Computed values

theta-Al2O3 (space group C2/m), Mg on Al's site next to Mg on Al's site, charge +1, spin 3/2, on the Al site with 4 O at a mean 1.77 Å and the Al site with 6 O at a mean 1.93 Å, about C1 symmetry, nucleus: Mg with 6 O at 1.96 to 2.12 Å, part of the defect, 2.06 Å from the atom with the most spin by DD-PBE0 on HSE06 geometries → ²⁵Mg quadrupolar coupling constant C$_Q$ 6.46 MHz, N↑ − N↓ in the atom's Voronoi cell -0.004 electrons
clean Si$_{0.5}$Ge$_{0.5}$(100)-p(2×2) surface with buckled dimers, one impact of a neutral 15 eV Ar atom, incident along the normal, aimed at a point 0.1 Å from the middle of the widest gap between the top atoms, on a line that passes 0.51 Å from Ge 2.9 Å below the top and 1.52 Å from Ge 4.3 Å below the top, slab at 0 K, depth below the host's uppermost atom (above it counts as negative) by r2SCAN molecular dynamics (remark: one trajectory, not a mean) → projectile–nearest-atom separation at 1.3 fs 3.90 Å, projectile–nearest-atom separation at 8.9 fs 3.57 Å, projectile–nearest-atom separation at 16.6 fs 3.06 Å, projectile–nearest-atom separation at 24.4 fs 2.61 Å, projectile–nearest-atom separation at 32.7 fs 2.28 Å, projectile–nearest-atom separation at 45.8 fs 1.93 Å
reaction Si3H8* → SiH3SiH2* + SiH3* on Si-terminated IrSi(011) (axes b < a < c) precovered with 5.1 F per nm², lateral cell area: 1.57 nm² by rev-vdW-DF2 (remark: this method missed its lab check on clean surfaces' barriers; the surface itself rearranges; any barrier to entering the layer is left out; only an estimate, as no saddle converged; further bonds break past the saddle) → saddle-point energy with respect to the gaseous reactant -0.67 eV
interstitial H near the interface of SiO$_2$ on the polar faces of Al$_{0.25}$Ga$_{0.75}$N, 2.6 Å into the Al0.25Ga0.75N from interface 2, the N face, (000-1), of Al0.25Ga0.75N against SiO2, bonded to 1 N at charge +1, bonded to 3 Al at charge -1, Fermi level at the VBM of Al0.25Ga0.75N, against H2 molecules by HISS (remark: one site in one model; the H stays a proton, with its electrons on the stack's own atoms; not checked against measurements) → defect formation energy in charge state 0 2.33 eV
amorphous In-Ga-Zn oxide (In:Ga:Zn = 2:1:1), In atom (bonded to 5 O; to 6 O without the defect; 2.35 Å from the defect) at an O vacancy (charge 0; the missing O was bonded to 2 In, 1 Ga and 1 Zn; nearest metals Ga at 2.2 Å, Zn at 2.2 Å, In at 2.3 Å, In at 2.6 Å and In at 3.0 Å) by HSE06 on r2SCAN geometries (remark: such values missed their lab check, which had only other elements; a learned potential made the glass; includes a lasting rearrangement of the glass) → indium-115 quadrupolar coupling C_Q 171 MHz
O-precovered Ru(0001) (0.25 ML, hcp sites, 2×2), surface Ru atom (bonded to H and 9 Ru, and to Si of the adsorbate; 1.2 Å below the adsorbate-free surface's top heavy atom) beside intact adsorbed SiH2, θ = 0.99 nm⁻² by r2SCAN on r2SCAN+rVV10 geometries (remark: a bond of the surface opens) → Q$_{Bader}$ of Ru (ground state) -0.03 e, final-state Bader charge of Ru, including the core-hole charge -0.32 e
AlH$_2$(N(CH$_3$)$_2$)* → AlH$_2$* + N(CH$_3$)$_2$* on Al/Ru-terminated RuAl(110) by optB88-vdW//rev-vdW-DF2 (remark: the same calculation in rev-vdW-DF2 missed its lab check) → activation barrier relative to the adsorbed reactant 1.02 eV, saddle-point energy with respect to the gaseous reactant -2.64 eV
gaseous B(NH2)(NHtBu)2, name: aminobis(tert-butylamino)borane by G0W0@ωB97X-D3(BJ)//ωB97X-D3(BJ) → ionization energy of occupied level 7, counted from the highest, degenerate levels grouped 12.7 eV, ionization energy of occupied level 8, counted from the highest, degenerate levels grouped 13.0 eV, ionization energy of occupied level 9, counted from the highest, degenerate levels grouped 13.3 eV, ionization energy of occupied level 10, counted from the highest, degenerate levels grouped 13.8 eV, ionization energy of occupied level 11, counted from the highest, degenerate levels grouped 14.4 eV, ionization energy of occupied level 12, counted from the highest, degenerate levels grouped 14.9 eV
β-Si$_3$N$_4$(0001) (OH: 6.0 nm⁻², NH: 6.0 nm⁻²), band of the bend of OH bonded to Si (3 modes per cell) at the reacting site after the step O-H* + Hf(NMe2)4 → O-Hf(NMe2)3* + HNMe2, A$_{cell}$ = 1.5 nm² by GGA-PBEsol (remark: not checked against measurements; the product may have lower forms) → infrared intensity per cell for polarization perpendicular to the surface 77 km/mol
AlN, Mo$_{\mathrm{Al}}$, q = -1, 4 unpaired e⁻, directional avg., excl. free-carrier scattering by r2SCAN + T-matrix and Boltzmann transport (remark: this method missed its lab check on dopants that give free carriers; the defect's scattering is probably a little low; leaves out scattering by the defect's spin or reorientation; rough, as an atom is too loosely held to be harmonic) → defect density required to reduce the lattice thermal conductivity by 10% at 300 K 2e+18 cm⁻³, defect density required to reduce the lattice thermal conductivity by 50% at 300 K 3.3e+19 cm⁻³
wurtzite BeO, Ga$_{\mathrm{Be}}$, in the q = -1 charge state by GGA-PBEsol → minimum principal value of the onsite force-constant tensor Φ$_{ii}$ of the gallium atom 11.2 eV/Å², middle eigenvalue of the on-site force-constant matrix of Ga 11.2 eV/Å², on-site IFC of Ga (stiffest axis) 13.5 eV/Å²
4H-SiC, B$_{\mathrm{Si}}$-O$_{\mathrm{i}}$ pair, 4H polytype, charge -1, Cs symmetry, local vibrational mode: the 5th highest of 5, mainly a stretch of C-B, in a phonon gap by r²SCAN (remark: its lab check passed, but had no case like this) → Δω$_{harm}$ (¹¹B→¹⁰B at defect B) 13.6 1/cm, Δν$_{harm}$ (¹²C→¹³C, one C at 1.75 Å from defect B) -6.0 1/cm
reactant complex (RC) of the protolysis Al(NH$_2$)$_2$Cl(g) + NH$_3$(g) → Al(NH$_2$)$_3$(g) + HCl(g), spin multiplicity 1 by ωB97X-D3(BJ) → entropy change from the isolated reactants at 298 K and 1 bar -120.5 J/(mol K), overall charge on the first reactant's atoms by Hirshfeld (stockholder) partitioning -0.32 e
otherwise unpassivated AlAs(110) surface, reaction Al(CH3)2* → AlCH3* + CH3* (decomposition of an adsorbed fragment; the group's CH3 moves to a surface Al atom that is bonded to its site, and its Al atom bonds to a surface As atom that is two bonds from its site) at two bonded surface atoms (Al-CH3 and As-Al(CH3)2), lateral cell area of 1.36 nm² by RPBE//r2SCAN+rVV10 (remark: r2SCAN+rVV10 missed its lab check on barriers; the surface rearranged as it relaxed) → activation energy (largest minimum-to-saddle rise) 0.25 eV, reverse reaction barrier 0.40 eV
h-BN (space group P63/mmc), Mg on B's site, at the measured lattice, charge 0, spin 1/2, about C1 symmetry, nucleus: B with 3 N at 1.41 to 1.47 Å, 3.97 Å from the atom with the most spin by HSE (remark: in a test radical the isotropic part was over 25% off the all-electron value) → smallest-magnitude principal value of the ¹¹B hyperfine tensor 0.05 MHz, intermediate-magnitude principal value of A(¹¹B) 1.45 MHz, ¹¹B principal hyperfine component A$_{zz}$ (largest in magnitude) 8.45 MHz, core-polarization correction to the ¹¹B Fermi-contact hyperfine coupling -0.42 MHz
Al$_3$Sc (space group Pm$\bar{3}$m), random substitution of scandium by molybdenum, defect-to-lattice-site ratio 5.8:100, corresponding to 23% of the scandium positions by GGA-PBEsol → N(E$_F$) 0.41 states/(eV atom)
amorphous oxide of Ga and Zn in the atomic ratio 1:1, Ga atom (bonded to 4 O at 1.81 to 1.88 Å) (the higher in coupling of 2 such), pristine, quenched model 5 by r²SCAN (remark: such values missed their lab check; a learned potential made the glass) → C_Q (e²qQ/h) of ⁷¹Ga 15.2 MHz, quadrupolar asymmetry 0.57
cubic BN (F-43m) with Sn on 3.12% of the B sites (2.7×10²¹ cm⁻³), periodic array of neutral dopants, at the undoped r2SCAN lattice, no spin-orbit coupling by TASK on r2SCAN geometries (remark: not checked against measurements) → E$_F$ − E$_C$ 0.718 eV
Cl on O's site in amorphous In-Ga oxide (In:Ga = 1:1), mean over sites by HSE06 (relaxed in HSE06) (remark: a learned potential made the glass; not checked against measurements; a lower hop is often missed; one hop doesn't show how mobile it is) → minimum Cl jump barrier, charge state +1 1.90 eV
the reaction Ir(C2H4)2(Cp)* → Ir(C2H4)(Cp)* + C2H4* on Ir(211) by optB88-vdW//rev-vdW-DF2 (remark: this method puts whole depositions too far uphill; an adsorbate's ring lies on the surface, and has nearly left its metal) → energy of reaction with all species adsorbed separately -0.59 eV
clean (001) face of HfO$_2$ in the monoclinic phase, surface Hf atom (bonded to 5 O, and to Cl of the adsorbate; 0.8 Å below the adsorbate-free surface's top heavy atom; one of 2 alike) beside intact adsorbed TiCl4, θ = 0.95 nm⁻² by PBEsol ΔSCF on r2SCAN+rVV10 geometries (remark: its lab check passed, but had no case like this; the surface is metastable, as it has a lower form; at best metastable, as a reacted form is lower; less sure for a transition metal in a compound) → Hf 4f7/2 CLS relative to the substrate component -0.04 eV
otherwise H-terminated diamond (111) surface, reaction H2O(g) → OH* + H* (dissociative adsorption) at two neighbouring top atoms (bare C and bare C), lateral cell area of 0.88 nm² by r2SCAN+rVV10 (remark: this method missed its lab check on barriers; a spin crossing wasn't calculated; a structure isn't fully relaxed; its electronic state is in doubt) → saddle-point energy relative to the separated reactants 0.22 eV
diffusion of the pair of substitutional Cl and a vacancy on Ni sites along the (110) twin boundary in MnP-type NiSi by r²SCAN (remark: not checked against measurements; may depend on the cell's width; the defect's lowest form includes an antisite, and might come apart) → energy change on moving the defect from bulk NiSi to the boundary (negative if energetically favourable) -1.03 eV
a 6-atom Ni cluster on bare rutile TiO2(110), lowest flat-lying form by r2SCAN+rVV10 (remark: depends on the slab's thickness) → shortest Ni-Ni distance in the cluster 2.24 Å, nearest-neighbor distance to a surface O atom 1.98 Å, q$_B$(cluster) 1.71 e, sum of the Hirshfeld spin moments of the cluster atoms 5.2 μ_B, cluster–substrate binding energy excluding the relaxation of the detached cluster (positive = bound) 7.47 eV
thermal ALD of HfSi on Si-terminated HfSi(210) (axes b < c < a) from Hf(N(CH3)2)3Cp, then SiH3CH3, doses: 10 Pa for 2 s then 100 Pa for 10 s, with 5 s purges by a mean-field microkinetic model on r2SCAN+rVV10//rev-vdW-DF2 (worse than guessing on published processes) (remark: this model missed its lab check; the model has no sink for the precursor's carbon, so any that stays limits growth; no growth of HfSi, with solid SiC favoured; that may be false, as this functional puts deposition too far uphill) → net Hf deposition per ALD cycle at 400 °C 0.00 atoms/nm², net Si deposition per ALD cycle at 400 °C 0.00 atoms/nm²
amorphous SiO2 with 4.1 OH per nm², band of the Si-O stretch of OH bonded to Si (the 3rd highest in wavenumber of 3 such; one mode per cell) at the reacting site after the step (O)2Hf(NEtMe)2* + H2O → (O)2Hf(NEtMe)(OH)* + HNEtMe (earlier: Hf(NEtMe)4 binds at O-H and loses NEtMe as HNEtMe, then the grafted group loses NEtMe as HNEtMe to another O-H), 1.5 nm² cell by GGA-PBEsol (remark: such values missed their lab check in r2SCAN+rVV10; one small patch, and a learned potential made the glass; the product may have lower forms) → harmonic vibrational frequency 874 1/cm
MgO, N$_{\mathrm{O}}$-N$_{\mathrm{O}}$ pair, charge +2, spin 1, about D2h symmetry, nucleus: Mg with 5 O at 2.03 to 2.11 Å and 1 N at 2.34 Å, 2.34 Å from the atom with the most spin, mean of 4 alike by r2SCAN on HSE06 geometries → ²⁵Mg quadrupolar coupling constant C$_Q$ 4.25 MHz, N↑ − N↓ in the atom's Voronoi cell 0.025 electrons
ZnO, Li$_{\mathrm{Zn}}$-S$_{\mathrm{O}}$ pair, charge 0, spin 1/2, about Cs symmetry, nucleus: Li with 3 O at 1.87 to 1.88 Å and 1 S at 2.43 Å, part of the defect, 2.43 Å from the atom with the most spin by HSE (remark: this charge is never the stable one) → ⁷Li A-tensor eigenvalue with the smallest absolute value -0.55 MHz, ⁷Li A-tensor eigenvalue with the second-largest absolute value -6.70 MHz, largest-magnitude principal value of the ⁷Li hyperfine tensor -6.82 MHz
bare Si(111), with adatoms and rest atoms (2×2), C atom (bonded to 3 H and N; one of 2 alike) of intact adsorbed SiMe3(NMe2), θ = 0.65 nm⁻² by r2SCAN on r2SCAN+rVV10 geometries (remark: the real surface's full reconstruction is left out) → Q$_{Bader}$ of C (ground state) 0.27 e, final-state Bader charge of C, including the core-hole charge -0.83 e, adsorbate's uptake of Bader electrons in response to core ionisation (overstates the charge transfer) 0.18
GaAs, O$_{\mathrm{As}}$-V$_{\mathrm{As}}$ pair, spin magnetic moments of 0 and 1 μB in charge states +2 and +1, respectively, metastable in charge state +2 by r²SCAN (remark: one charge is never the lowest (negative U); this method missed its lab check) → (2+/+) CTL above the VBM 0.16 eV, (2+/+) CTL below the CBM 0.79 eV
wurtzite ZnO co-doped with Li (4.17% of cation sites) and B (4.17% of cation sites), zero stress, one Zn$_{44}$Li$_2$B$_2$O$_{48}$ SQS supercell, coherent switching path through the planar layered-hexagonal structure by r2SCAN+rVV10 → V‡ per cation site 22.08 Å³, c/a at the transition state 1.358, calculated band gap E$_g$ (at the transition state) 1.45 eV
interstitial F in amorphous InGaZnO4 of low density (4.75 g/cm³) by DD-PBE0 (remark: a learned potential made the glass; not checked against measurements; a lower hop is often missed; one hop doesn't show how mobile it is) → SD of the lowest hop barrier over sites, F hopping at charge -1 0.47 eV